First-principles data

HfZr₄C₄(201) surface (C2/m) by DFT (r2SCAN) => vacuum work function 3.18 eV
La₃Bi₂Se(101̄3) surface (P3̄m1) by DFT (PBEsol) => vacuum work function 3.22 eV
RuO2 (I41/amd), (100) surface by DFT (r2SCAN) => vacuum work function 4.96 eV; vs experiment: RuO2 (tetragonal, P42/mnm): work function 5.2 eV
HfZr₂Si₂(100) surface (P4/mbm) by DFT (r2SCAN) => vacuum work function 3.69 eV
L21 Ni₂MnSb(110) surface by DFT (PBEsol) => vacuum work function 4.51 eV
Fe₁₃Ge₂(201) surface (C2/m) by DFT (r2SCAN) => vacuum work function 4.26 eV
Zr₃GeSi(210) surface (Cmmm) by DFT (r2SCAN) => vacuum work function 3.74 eV
BaPb2Bi2 (R-3m), (0001) surface by r²SCAN+rVV10 => vacuum work function 3.45 eV
G-phase Nb₆Co₁₆Ge₇(100) surface by DFT (r2SCAN) => vacuum work function 4.80 eV
V₅Ru₂Os(102) surface (I4/mmm) by r²SCAN+rVV10 => vacuum work function 3.91 eV
Ag₅Au₃(221) surface (Cmmm) by DFT (r2SCAN) => vacuum work function 4.66 eV
LaPd5 (P6/mmm), (21-31) surface by DFT (PBEsol) => vacuum work function 4.43 eV
Sc₅AsSe₅(010) surface (C2/m) by r²SCAN+rVV10 => vacuum work function 3.60 eV
TbNiIn2 (Cmcm), (041) surface, no spin by r²SCAN+rVV10 => vacuum work function 3.86 eV
SrZnBi₂(105) surface (I4/mmm) by DFT (r2SCAN) => vacuum work function 3.67 eV
ScNi₃Zn₉(001) surface (C2/m), spin-unpolarized by DFT (r2SCAN) => vacuum work function 4.08 eV
CrB-type NbB(001) surface by DFT (r2SCAN) => vacuum work function 3.41 eV; vs experiment: NbB (Cmcm): work function 3.61 eV (298 K)
pyrochlore Y₂Ru₂O₇(110) surface by DFT (r2SCAN) => vacuum work function 4.29 eV
Zr₃Al₂O(110) surface (P4₁32) by DFT (r2SCAN) => vacuum work function 3.73 eV
FeAu₄(231) surface (I4/m) by DFT (r2SCAN) => vacuum work function 4.95 eV
Y₂GaAs(101) surface (Cmcm) by DFT (r2SCAN) => vacuum work function 3.57 eV
SrY₂O₂(103) surface (I4/mmm) by DFT (PBEsol) => vacuum work function 2.85 eV
CsCrN₂(331) surface (Fd3̄m) by DFT (r2SCAN) => vacuum work function 1.98 eV
Ti₅Ru(101̄) surface (C2/m) by DFT (r2SCAN) => vacuum work function 3.40 eV